Computed values

| formula | space group | system | theory | remark | result |
|---|---|---|---|---|---|
| CuZn2GaTe4 | #121 | arsenic incorporated on the tellurium sublattice (As_Te), 1 in 20 | DFT (r2SCAN) | doubtful | substitution energy 0.8 eV |
| MnP-type VS (110) | - | 4.1 Å film | vdW-DF-cx | - | DOS within ~0.2 eV of EF 0.596 states/eV per atom |